{"compound": "bare Ru(0001) surface", "system": "MoOF4 adsorbed, in-plane cell area 1.01 nm²", "method": "r2SCAN+rVV10", "remark": "the adsorbed molecule has a nearly broken bond", "shortest distance from the molecule's Mo to the surface's Ru [Å]": 2.58, "shortest distance from the molecule's F to the surface's Ru [Å]": 2.06, "shortest distance from the molecule's O to the surface's Ru [Å]": 2.11, "elongation of the molecule's most stretched Mo-F bond on adsorption [%]": 20, "net Bader charge of the adsorbed molecule [e]": -1.13}